Simulation summary

Q: What does r2SCAN-D4//ωB97X-D3(BJ) give for the gas-phase dissociative ionization e⁻ + VCl3(OtBu) → VCl2(OtBu)⁺ + Cl + 2 e⁻ (remark: not checked against measurements)?
A: The reaction threshold energy from thermochemistry at 0 K is 11.28 eV.

Q: What does DFT (r2SCAN) give for Si on Y's site next to interstitial H in cubic Y2O3 (Ia-3) (charge 0, on the Y site with 6 O at 2.28 Å)?
A: The average partial charge from Bader analysis of 3 oxygen atoms 2.0 Å away from the defect center is -1.59 e, the average partial charge from Bader analysis of 3 oxygen atoms 2.6 Å away from the defect center is -1.41 e, the average partial charge from Bader analysis of 2 yttrium atoms 3.5 Å away from the defect center is 2.20 e, the average partial charge from Bader analysis of 3 yttrium atoms 3.8 Å away from the defect center is 2.20 e, the average partial charge from Bader analysis of 3 oxygen atoms 4.0 Å away from the defect center is -1.47 e and the average partial charge from Bader analysis of 2 yttrium atoms 4.2 Å away from the defect center is 2.20 e.